First-principles data

With HSE06, we obtain for Ti3BC3 in P4/mmm a computed VBM–CBM gap of 0.0 eV.